PBEsol gives the band of the Mo-Cl stretch of Cl bonded to Mo (mixed with the skeletal bend at Mo bonded to three Cl and two O; one mode per cell) at the reacting site after the step O-MoCl4* + H2O → O-MoCl3(OH)* + HCl (earlier: MoCl5 binds at O-H and loses Cl as HCl) on α-cristobalite SiO$_2$(101) surface with 4.9 single silanol groups per nm² (in-plane cell area of 1.6 nm²) (remark: not checked against measurements; the product may have lower forms; less sure, as it couples to atoms that were held) an infrared intensity per cell for polarization perpendicular to the surface of 28 km/mol. rev-vdW-DF2 gives the band of the bend of SiH bonded to B and two Si (mixed with the wag of BH2 bonded to two Si; the lower in wavenumber of 2 such; one mode per cell) at the reacting site after the step BH3(g) + H* → BH2* + H2(g) (at a surface Si atom) on Si(001)(2×1)-H (in-plane cell area of 2.4 nm²) (remark: not checked against measurements; the product may have lower forms) an infrared intensity per cell for polarization perpendicular to the surface of 0.6 km/mol.